Calculated properties

compound, symmetry, functional, "birefringence at 589 nm, if that lies below the direct gap", "refractive index at 589 nm, if that lies below the direct gap"
Si₁₃F₄₂, "Pm, No. 6", "r²SCAN with independent particles and HSE06's gap, at 589 nm", 0.212, 1.37
rocksalt barium monoxide, "Fm3̄m, No. 225", "r²SCAN with independent particles and HSE06's gap, at 589 nm", 0.000, 1.97
KGaSe₂, "I4̄m2, No. 119", "r²SCAN with independent particles and HSE06's gap, at 589 nm", 0.009, 2.47
rutile titania, -, "r²SCAN with independent particles and HSE06's gap, at 589 nm", 0.201, 2.57
Cd2TaNbO6, P3, "r²SCAN with independent particles and HSE06's gap, at 589 nm", 0.158, 2.21